According to r²SCAN+rVV10, the reaction Sn-O + H2O → Sn-OH + H-O of one molecule with one Sn-O bond in amorphous phase of SnO<sub>2</sub> (at a single 2.05 Å bond chosen for a low-lying transition state, where the attacked Sn has 5 O neighbours and the leaving O has 3 Sn neighbours at 106° and 126° to that bond, before the molecule comes in) (remark: a learned potential made the glass) has an attacked-Sn Bader charge of 2.50 e and a net Bader charge on the departing O of -1.26 e.